DFT results

* monoclinic HfO2, Si_Hf–Lu_Hf center: hybrid DFT (HSE06) pair binding energy (positive means attraction) for E_F = E_v + E_g/2 0.36 eV, pair binding energy (positive means attraction) for neutral defects 0.85 eV
* CuCr2O4(001) surface (I41/amd, tetragonal), a half layer of Cu termination above Cr2O4, from the bulk band edges: DFT (r2SCAN) ionization potential 4.90 eV
* BaIn(001) surface (Cmcm, orthorhombic), BaIn termination above BaIn: DFT (r2SCAN) specific surface energy 0.52 J/m2
* MgScGaO4 (Imma, orthorhombic), Mg_Sc: r2SCAN with HSE06 band edges (remark: further charges may be stable) ZPL of the conduction-band-to-defect transition (initial charge state 0) 3.49 eV, Franck-Condon shift d_FC for capture of an electron by a center of charge 0 1.28 eV, average phonon energy for electron capture in charge state 0 55 meV, lower limit of the Huang-Rhys parameter for electron capture at q = 0 23.2, classical barrier for electron capture by multiphonon emission at a center of charge 0 0.95 eV, luminescence band maximum for radiative capture of an electron by the defect with charge 0 2.21 eV
* CrB-type TaB, Si at infinite dilution: DFT (r2SCAN) (remark: it replaces B) dissolution energy at saturation 1.25 eV, solute-induced volume change 7.7 Å³ per solute atom
* Cs2MoS4(101) surface (Pnma, orthorhombic), 2 S termination above Cs, from the bulk band edges: hybrid DFT (HSE06) ionization potential 5.99 eV
* InS (R3m, rhombohedral): r2SCAN+rVV10 with HSE06 band edges Fermi-level limit for hole doping measured upward from the top of the valence band 0.03 eV, depth of the n-type pinning level below E_C -0.63 eV
* Sr3VTiO7 (I4/mmm, tetragonal), substitutionally disordered alloy: r2SCAN+U formation energy from the elements -3.20 eV/atom
* SbP5O14 (Pnma, orthorhombic), Sb_i: r2SCAN with HSE06 band edges (remark: further charges may be stable) trap level E_t − E_v (+3/+5) 1.47 eV, trap depth E_c − E_t (+3/+5) 4.86 eV, trap level E_t − E_v (+1/+3) 3.34 eV, trap depth E_c − E_t (+1/+3) 2.98 eV
* Ba3Sb4(101) surface (Fdd2, orthorhombic), Sb termination above Sb and Ba: r2SCAN+rVV10 work function Φ 3.59 eV
* anti-bixbyite Mg3P2, C_P, under growth conditions most conducive to the defect, on the 8a site at (0, 0, 0): r2SCAN with HSE06 band edges (remark: further charges may be stable) formation energy E_f of the defect with charge 0 for a Fermi level at the top of the valence band 2.20 eV, formation energy E_f of the defect with charge -1 for a Fermi level at the top of the valence band 2.74 eV
* ZrS2 (R-3m), P on S's site, site 6c at 0 0 0.38: r2SCAN+rVV10 with HSE06 band edges unpaired electron count at charge +1 0.00, unpaired electron count at charge 0 1, unpaired electron count at charge -1 0.00
* Nb3S5(10-1) surface (P1, triclinic), Nb termination above 5 S: DFT (r2SCAN) work function Φ 4.52 eV
* HfZrO4(111) surface (P-1, triclinic), O termination above O and O: DFT (r2SCAN) specific surface energy 1.21 J/m2
* BaHf(PO4)2 (P-3m1, trigonal), V_O, 2d position, fractional coordinates 1/3, 2/3, 0.06, growth conditions that best promote this defect: r2SCAN with HSE06 band edges (remark: further charges may be stable; The perfect crystal gains by a distortion that a defect or a carrier set off in another calculation, so it is probably unstable at 0 K, and these numbers are for the undistorted form; From another starting structure this defect rearranged the whole cell, so a lower form exists, its energies are upper limits, and its levels may be wrong) formation energy E_f of the defect with charge +2 for a Fermi level at the top of the valence band -3.98 eV, formation energy E_f of the defect with charge +1 for a Fermi level at the top of the valence band -1.87 eV, formation energy E_f of the defect with charge 0 for a Fermi level at the top of the valence band 0.89 eV
* BaCuTeF (P4/nmm), (102) surface, ending in CuF over BaTe: DFT (r2SCAN) energy of filled surface states above the top of the valence band 0.26 eV, directionally averaged tensile surface stress 0.5 N/m
* TlYTe2 (R-3m), (01-12) surface, ending in Te over TlY: r2SCAN+rVV10 directionally averaged tensile surface stress 0.2 N/m
* ZnIn2SnP4 (I-42m, tetragonal), Al_Zn: hybrid DFT (HSE06) trap level E_t − E_v (0/+1) 1.46 eV, trap depth E_c − E_t (0/+1) 0.00 eV
* AlTaO4 (C2/m, monoclinic), Al_i: r2SCAN with HSE06 band edges trap level E_t − E_v (+2/+3) 3.15 eV, trap depth E_c − E_t (+2/+3) 2.60 eV, trap level E_t − E_v (+1/+2) 3.89 eV, trap depth E_c − E_t (+1/+2) 1.86 eV, trap level E_t − E_v (-1/+1) 5.12 eV, trap depth E_c − E_t (-1/+1) 0.63 eV
* downeyite (SeO2), (110) facet, a half layer of O termination above Se: r2SCAN+rVV10 theoretical electronic band gap of the surface 3.06 eV
* La6WO12 (R-3, rhombohedral), C_O, frac. coords [0.04, 0.86, 0.89], Wyckoff symbol 18f: r2SCAN with HSE06 band edges trap level E_t − E_v (+3/+4) 0.92 eV, trap depth E_c − E_t (+3/+4) 3.65 eV, trap level E_t − E_v (+2/+3) 1.43 eV, trap depth E_c − E_t (+2/+3) 3.14 eV, trap level E_t − E_v (+1/+2) 2.46 eV, trap depth E_c − E_t (+1/+2) 2.10 eV
* B2CS (I-42d, tetragonal), Al_C: r2SCAN with HSE06 band edges spectral width of the emission at T = 300 K (h⁺ capture, initial q = -1) 0.36 eV
* 4H-SiC, Ta_i: DD-RSH-CAM ZPL for capture of a valence-band hole (initial charge state +1) 1.80 eV, structural relaxation energy after a defect of charge +1 captures a hole 0.32 eV, mean phonon energy ħω for hole capture at q = +1 90 meV, lower bound to the Huang-Rhys S factor for hole capture at a centre in charge state +1 3.5, classical barrier for nonradiative hole capture in charge state +1 1.75 eV, E_em (radiative h⁺ capture, initial charge +1) 1.48 eV
* CuAuSn (I4/mmm), neutral Au vacancy, Au-rich: DFT (r2SCAN) (remark: ends as Cu on Au's site beside a vacancy of Cu) formation energy E_f 0.53 eV
* AgInxAl1−xTe2 (x = 0.5) (I-42d, tetragonal), substitutionally disordered alloy: r2SCAN+rVV10 enthalpy of mixing 2.5 meV per atom, alloy interaction parameter 0.040 eV per shared site, density ρ 5.67 g/cc, (V − V_Vegard)/V_Vegard -0.1 %
* Lu2WO6 (P2/c, monoclinic), Lu_i: hybrid DFT (HSE06) (remark: further charges may be stable) trap level E_t − E_v (+2/+3) 3.34 eV, trap depth E_c − E_t (+2/+3) 1.38 eV, trap level E_t − E_v (+1/+2) 4.31 eV, trap depth E_c − E_t (+1/+2) 0.40 eV
* Pr(SO4)Cl (P21/c), (010) surface, ending in Pr over O: DFT (r2SCAN) specific surface energy 0.62 J/m2
* GeSeS (P21/c), F on Se's site: r2SCAN+rVV10 with HSE06 band edges ZPL for capture of a valence-band hole (initial charge state -1) 1.36 eV, structural relaxation energy after a defect of charge -1 captures a hole 0.52 eV, mean phonon energy ħω for hole capture at q = -1 23 meV, lower bound to the Huang-Rhys S factor for hole capture at a centre in charge state -1 22.9, classical barrier for nonradiative hole capture in charge state -1 0.33 eV, E_em (radiative h⁺ capture, initial charge -1) 0.84 eV
* Bi2SiO5 (Cmc21), As on Si's site, in the growth that favours it most: r2SCAN with HSE06 band edges formation energy E_f of the defect with charge +1 for a Fermi level at the top of the valence band -1.48 eV, formation energy E_f of the defect with charge 0 for a Fermi level at the top of the valence band 1.62 eV, formation energy E_f of the defect with charge -1 for a Fermi level at the top of the valence band 3.39 eV
* ScRhSi2(100) surface (Pnma, orthorhombic), Si (out of ScSi) termination above Sc (out of ScSi), Rh, Si, Si, Rh and ScSi: DFT (r2SCAN) specific surface energy 1.99 J/m2
* Nb5Si3(001) surface (I4/mcm, tetragonal), a half layer of Si termination above 2 Nb: DFT (r2SCAN) specific surface energy 2.70 J/m2
* NbVF6(110) surface (P-1, triclinic), F termination above F and F, from the bulk band edges: r2SCAN+U electron affinity 4.16 eV